Calculations on the reaction O-H* + O-Sn(OH)3* → (O)2Sn(OH)2* + H2O (condensation; following O-H* + SnCl4 → O-SnCl3* + HCl and then O-SnCl3* + H2O → O-SnCl2(OH)* + HCl and then O-SnCl2(OH)* + H2O → O-SnCl(OH)2* + HCl and then O-SnCl(OH)2* + H2O → O-Sn(OH)3* + HCl; the grafted Sn is bonded to one O and one OH of the surface) on amorphous SiO2 with 4.1 OH per nm² (1.45 nm² cell) with r2SCAN+rVV10 (remark: one patch of a glass that a learned potential made) yield an ε_HOMO of the product slab relative to the vacuum level after removal of any volatile product of -8.40 eV, a lowest unoccupied orbital energy of the slab on the vacuum scale after the step, once any gaseous product has left of -3.43 eV and a reaction-induced change in the cell's outward surface dipole, with any gaseous byproduct removed, relative to the surface before the step of -0.30 e Å. With r2SCAN+rVV10, we obtain for the etch step (*N)2(*NH)Si(CH3) + HF(g) + H2O(g) → (*N)2SiF(CH3)···*NH2 + H2O(g) (HF adding across the Si-N back bond (to *NH), with H2O as the proton's relay) on β-Si3N4(0001) surface with 6.0 NH2 groups and 6.0 NH groups per nm² (1.50 nm² cell) a highest occupied level of the slab relative to the vacuum level before reaction of -4.31 eV, a LUMO level of the slab before the etch step (E_vac = 0) of -0.57 eV, a position of the slab's highest occupied electronic level after the step and loss of any gaseous product (vacuum level set to zero) of -4.47 eV and a bottom of the slab's unoccupied states relative to vacuum at the end of the step, with any evolved gas removed of -0.73 eV. With r2SCAN+rVV10, we obtain for the etch step (*Si)2(*SiH)Si• + Br2(g) → (*Si)2(*SiH)SiBr + Br(g) (the dangling bond taking Br from Br2) on (2×1) Si(100) with one hydrogen atom chemisorbed on each atom of the surface dimers (1.18 nm² cell) (remark: its k-points omit Γ, so the gap may be too wide) a highest occupied level of the slab relative to the vacuum level before reaction of -5.10 eV, a LUMO level of the slab before the etch step (E_vac = 0) of -3.97 eV, a position of the slab's highest occupied electronic level after the step and loss of any gaseous product (vacuum level set to zero) of -5.46 eV and a bottom of the slab's unoccupied states relative to vacuum at the end of the step, with any evolved gas removed of -3.78 eV. Calculations on the etch step (*Ge)(*Si)(*SiH)GeH + H2O2(g) → (*Si)(*SiH)GeH(OH) + *Ge(OH) (H2O2 breaking the Ge-Ge back bond) on Si0.5Ge0.5(100)-2×1 with one H saturating the dangling bond of each dimer atom (at the Ge that starts bonded to H at 1.54, Si at 2.40, Si at 2.46 and Ge at 2.44 Å, whose 2.44 Å bond breaks, 1.22 nm² cell) with r2SCAN+rVV10 (remark: its k-points omit Γ, so the gap may be too wide; one random arrangement of the alloy) yield a highest occupied level of the slab relative to the vacuum level before reaction of -5.06 eV, a LUMO level of the slab before the etch step (E_vac = 0) of -3.38 eV, a position of the slab's highest occupied electronic level after the step and loss of any gaseous product (vacuum level set to zero) of -4.85 eV and a bottom of the slab's unoccupied states relative to vacuum at the end of the step, with any evolved gas removed of -3.06 eV.